Calculated properties

F/Si(100)-(2×1) with F-Si-Si-F dimers, etch step (*Si)2(*SiF)CF + F2(g) → (*Si)2CF2 + *SiF2 (F2 breaking the C-Si dimer bond; C in place of the reacting Si atom), 1.18 nm² supercell by rev-vdW-DF2//r2SCAN+rVV10 (remark: not checked against measurements) => ΔE (separated reactants → product) -6.72 eV
amorphous Al2O3 with 7.2 OH/nm², reaction Mo(C6H6)2 → Mo(C6H6)* + C6H6, 1.11 nm² surface unit cell by HSE06-D3(BJ)//r2SCAN+rVV10 (remark: not checked against measurements; a structure isn't fully relaxed; one patch of a glass that a learned potential made; other bonds change too; the slab has a lower form) => E(separated products) − E(separated reactants) 0.70 eV
CH3C(C)CH2* → CH3C(C)CH* + H* on Ni(111) by optB88-vdW//rev-vdW-DF2 (remark: not checked against measurements) => reaction energy relative to isolated adsorbed species, without coadsorbate interactions -0.05 eV
the reaction CH3* → CH2* + H* on Ru(0001) precovered with 6.9 CH3 per nm², 1.02 nm² cell by optB88-vdW//rev-vdW-DF2 (remark: not checked against measurements) => reaction energy relative to isolated adsorbed species, without coadsorbate interactions 0.43 eV
reaction Rh(acac)(cod)* + H* → Rh(cod)* + Hacac* on Rh(111), Hacac: acetylacetone (enol), acac: acetylacetonate, cod: 1,5-cyclooctadiene by RPBE//rev-vdW-DF2 (remark: this method puts whole depositions too far uphill) => reaction energy relative to isolated adsorbed species, without coadsorbate interactions -0.31 eV
the reaction N2* → 2 N* on N-terminated ε-TaN(10-11) by rev-vdW-DF2 (remark: not checked against measurements) => reaction energy relative to isolated adsorbed species, without coadsorbate interactions -1.30 eV
amorphous MoO3 with 4.1 OH per nm² (a model of molybdenum's native oxide), reaction O-H* + MoO2Cl2 → O-MoO2Cl* + HCl at a full inhibitor layer of aniline (bound by aniline + OH* → C6H6N* + H2O; 2.7 per nm²), less one molecule per cell,, 1.46 nm² cell by optB88-vdW//r2SCAN+rVV10 (remark: not checked against measurements; a structure isn't fully relaxed; one patch of a glass that a learned potential made) => E(adsorbed products) − E(separated reactants) -0.69 eV
reaction Ir(MeCp)* → Ir* + (MeCp)* on Ir(111) by optB88-vdW//rev-vdW-DF2 (remark: this method puts whole depositions too far uphill) => reaction energy relative to isolated adsorbed species, without coadsorbate interactions 0.75 eV
surface reaction CH3CH(CH2)CH3* → CH3CH(CH)CH3* + H* on the Al-terminated γ-TiAl(110) surface by rev-vdW-DF2 (remark: not checked against measurements) => reaction energy relative to isolated adsorbed species, without coadsorbate interactions -0.51 eV
(CH3)2NNH2* → N(CH3)2* + NH2* on W(110) by RPBE//rev-vdW-DF2 (remark: not checked against measurements) => reaction energy relative to isolated adsorbed species, without coadsorbate interactions -2.28 eV
bare TiN(100), reaction MoF6 → MoF6* (between the inhibitors) at a full inhibitor layer of aniline (bound by aniline → C6H6N* + ½ H2; 4.5 per nm²), less one molecule per cell,, 1.78 nm² cell by rev-vdW-DF2//r2SCAN+rVV10 (remark: not checked against measurements) => E(adsorbed products) − E(separated reactants) -3.46 eV
clean Mo(110), reaction MeSO3H → O3SMe* + H* (by O-H scission; MeSO3H = methanesulfonic acid), 1.12 nm² surface unit cell by optB88-vdW//r2SCAN+rVV10 (remark: not checked against measurements) => adsorbed-product state energy with respect to the isolated reactants (with annealing of the surface) -3.23 eV
the reaction Al(CH3)3* + IrCl(CO)3* → Al(CH3)3Cl* + Ir(CO)3* on Al/Ir-terminated IrAl(110) by RPBE//rev-vdW-DF2 (remark: this method puts whole depositions too far uphill; a bond is so stretched that an adsorbate may be little more than its pieces) => reaction energy relative to isolated adsorbed species, without coadsorbate interactions -0.21 eV
splitting of SiBr2CH3* into CH3* and SiBr2* on the tetragonal MoSi2(112) surface with silicon as the outermost layer by RPBE//rev-vdW-DF2 (remark: not checked against measurements) => reaction energy relative to isolated adsorbed species, without coadsorbate interactions -0.01 eV
the reaction TaF* → Ta* + F* on Al-terminated Al3Ta(110) by optB88-vdW//rev-vdW-DF2 (remark: this method puts whole depositions too far uphill) => reaction energy relative to isolated adsorbed species, without coadsorbate interactions 0.62 eV
hydrogenated amorphous silicon carbonitride (SiCN:H) with 39% H (modelled as Si36N22C28H54), reaction Si-H + HBr → Si-Br + H2 of one molecule with one Si-H bond, lowest found in a search over such bonds by PBE0-D3(BJ) on r2SCAN+rVV10 geometries (remark: the same calculation in r2SCAN+rVV10 missed its lab check on reaction energies; the glass is a bond-switching model) => energy change on reaction (starting from the free gas and the empty glass, by-product lost to the gas phase, negative if energetically favoured) -1.20 eV
the reaction CoCl2* + SiH3* → CoCl* + SiH3Cl* on Si-terminated CoSi2(111) by rev-vdW-DF2 (remark: this method puts whole depositions too far uphill) => reaction energy relative to isolated adsorbed species, without coadsorbate interactions 0.72 eV
methylated amorphous SiO2 (a model of SiOCH), with 2.8 Si-CH3 and 1.4 OH per nm², reaction O-H* + Ru(PhEt)(Et-chd) → O-Ru(PhEt)(Et-chd·H)* (Ru(PhEt)(Et-chd) = (1-ethyl-1,4-cyclohexadiene)(ethylbenzene)ruthenium) at a full inhibitor layer of (dimethylamino)trimethylsilane (bound by SiMe3(NMe2) + H* → SiC3H9* + C2H7N; 0.7 per nm²), 1.45 nm² cell by optB88-vdW//r2SCAN+rVV10 (remark: not checked against measurements; one patch of a glass that a learned potential made; the slab may have a lower form) => E(adsorbed products) − E(separated reactants) -0.48 eV
dissociation of adsorbed NH2NH into adsorbed NH2N and H on the Hf/N-terminated HfN(100) surface by r2SCAN+rVV10//rev-vdW-DF2 (remark: not checked against measurements; the program warned about an electronic state) => reaction energy relative to isolated adsorbed species, without coadsorbate interactions 0.36 eV
clean Ge(001)-(2×1) apart from the reaction site, reaction In(CH3)2* → InCH3* + CH3* (decomposition of an adsorbed fragment; the group's CH3 moves to a surface Ge atom that is bonded to its site, and its In atom bonds to a surface Ge atom that is two bonds from its site) at neighbouring atoms of two dimers in one row (Ge-In(CH3)2 and Ge-CH3), surface cell area 2.56 nm² by RPBE//r2SCAN+rVV10 (remark: not checked against measurements; the surface rearranged as it relaxed) => reaction energy ΔE -0.74 eV
clean Cu(111), reaction Ru(dmbd)(CO)3 → Ru(dmbd)(CO)2* + CO* (Ru(dmbd)(CO)3 = tricarbonyl(2,3-dimethylbutadiene)ruthenium) at a full inhibitor layer of ethanol (bound by EtOH → C2H5O* + ½ H2; 4.7 per nm²), 1.48 nm² surface unit cell by optB88-vdW//r2SCAN+rVV10 (remark: not checked against measurements; the inhibitors move aside, over an unknown barrier) => E(adsorbed products) − E(separated reactants) 0.64 eV
clean Pt(111), reaction Hf(NMe2)4 → Hf(NMe2)3* + NMe2* (Hf(NMe2)4 = tetrakis(dimethylamido)hafnium) at a full inhibitor layer of 3-hexyne (bound by hexyne → C6H9* + ½ H2; 3.0 per nm²), less one molecule per cell,, 1.67 nm² surface unit cell by optB88-vdW//r2SCAN+rVV10 (remark: not checked against measurements) => E(adsorbed products) − E(separated reactants) 0.44 eV
reaction vtms* → Si(CH3)2(CHCH2)* + CH3* on Al-terminated θ-CuAl2(001), vtms: vinyltrimethylsilane, SiC5H12 by r2SCAN+rVV10//rev-vdW-DF2 (remark: not checked against measurements) => reaction energy relative to isolated adsorbed species, without coadsorbate interactions 0.30 eV
conversion of adsorbed CH3N(CH)CHCN(CH2)CH3 and adsorbed oxygen into adsorbed CH3N(C)CHCN(CH2)CH3 and adsorbed OH on Co(0001) by RPBE//rev-vdW-DF2 (remark: not checked against measurements) => reaction energy relative to isolated adsorbed species, without coadsorbate interactions -0.33 eV